| crystal | case | functional | remark | σ_peak (O K-edge absorption, 1st of 3 peaks) [Mb] | oxygen K-edge photoabsorption cross section at peak 2 of 3 [Mb] | O K-edge XANES intensity at the top of peak 3 of 3 (as a cross section) [Mb] |
|---|---|---|---|---|---|---|
| amorphous Ga-Zn oxide (Ga:Zn = 2:1) | O atom (neighbours Ga at 1.89 Å (which has 4 O), Ga at 1.96 Å (5 O), Ga at 2.17 Å (5 O), Ga at 2.18 Å (5 O)), defect-free, quenched sample 2, 1 eV broadening, energy scale calibrated to ZnO's measured peak | LAK with a full core hole on r2SCAN geometries | not checked against measurements; a learned potential made the glass | 1.32 | 0.64 | 0.42 |